{"formula": "Ag6Au2Al", "sg": "No. 71", "xc": "DFT (r2SCAN)", "volume per atom [Å³/atom]": 17.0}